Calculated properties

compound; method; remark; reaction energy with each species adsorbed separately [eV]
the reaction Ir(cyclo[CH2CH2CHCHCH2CHCHCH])(EtCp)* → Ir(EtCp)* + cyclo[CH2CH2CHCHCH2CHCHCH]* on Ir(100); r2SCAN+rVV10//rev-vdW-DF2; "this method puts whole depositions too far uphill; an adsorbate's ring lies on the surface, and has nearly left its metal"; -1.18